Calculated properties

Task: estimate the RPBE on rescaled r²SCAN geometries result for (111) cleavage through a layer of substitutional Al on Cu sites in Cu in Fm3̄m, no. 225 (Γ_Al = 4.52 nm⁻² (1 per 4 primitive 2D cells), cell charge q = 0, cleaved between atomic planes spaced by 2.06 Å) (remark: not checked against measurements).
Answer: Griffith work of fracture after relaxation (both fracture surfaces together) 2.17 J m⁻²

Task: estimate the r²SCAN+rVV10 on rescaled PBEsol geometries result for cleavage through a sheet of Re on Co sites in the (0001) plane of Co in P63/mmc (4.78 Re per nm² or 1 per 4 primitive cells of the plane, neutral cell, cut between atomic planes 1.98 Å apart) (remark: not checked against measurements).
Answer: Griffith work of fracture after relaxation (both fracture surfaces together) 5.33 J m⁻²